Calculated properties

Lu3Au3Sb4 (I-43d) by PBEsol, quasi-harmonic to first order => mean linear thermal expansivity at 300 K calculated with the PBEsol functional 13.2 ppm/K, DFT-PBEsol average linear TEC in the range 300–1000 K 13.4 ppm/K, GGA-PBEsol mean Grüneisen coefficient at 300 K 2.06, α_V B_T (300 K, PBEsol) 3.63 MPa/K
Zn2SiO4 (#122) by PBEsol, quasi-harmonic to first order => mean linear thermal expansivity at 300 K calculated with the PBEsol functional 2.2 ppm/K, DFT-PBEsol average linear TEC in the range 300–1000 K 3.7 ppm/K, GGA-PBEsol mean Grüneisen coefficient at 300 K 0.36, α_V B_T (300 K, PBEsol) 0.93 MPa/K [lab value: Zn2SiO4 (willemite, R-3): linear thermal expansion coefficient = 3.2 10⁻⁶/K, Grüneisen parameter = 0.52 (high-temperature limit, thermal expansion)]
CoYC (#131) by PBEsol, quasi-harmonic to first order => mean linear thermal expansivity at 300 K calculated with the PBEsol functional 4.6 ppm/K, DFT-PBEsol average linear TEC in the range 300–1000 K 5.6 ppm/K, GGA-PBEsol mean Grüneisen coefficient at 300 K 0.84, α_V B_T (300 K, PBEsol) 1.94 MPa/K, a-axis thermal expansion coefficient at 300 K (PBEsol) -0.5 ppm/K, CTE along b at 300 K (PBEsol) -0.5 ppm/K